trigonal Ta₂SiC₃ (space group P-3m1) / DFT-r2SCAN / enthalpy of formation -0.26 eV/atom